tetragonal MgSn2Y in I-42m; r²SCAN; unscreened plasma energy of the conduction electrons 2.38 eV; lowest of the three principal unscreened plasma energies 2.04 eV; lowest volume plasmon energy Ep 13.69 eV; total solar absorptance of an opaque surface 41 %; fraction of daylight transmitted by a 10-nm-thick film 15 %; energy width ΔE of the hyperbolic window 0.00 eV
trigonal BaCu2EuSb2 in P-3m1; r2SCAN+rVV10; Vzz at the Ba nucleus -4.62 ×10²¹ V/m²; quadrupole asymmetry parameter for barium 0.00; abs(CQ) for Ba 26.4 MHz; highest Ba NQR frequency 13.2 MHz; Vzz at the Eu nucleus -0.54 ×10²¹ V/m²; quadrupole asymmetry parameter for europium 0.00
tetragonal B2Cr5Ge in I4/mcm; r²SCAN; boron 2p occupation number per atom 2.6; centroid of the occupied B 2p PDOS (EF = 0) -4.41 eV
orthorhombic Al2AuSc in Cmcm; r²SCAN; mean atoms-in-molecules (AIM) charge on Sc 1.52 e; mean atoms-in-molecules (AIM) charge on Au -3.41 e; mean atoms-in-molecules (AIM) charge on Al 0.94 e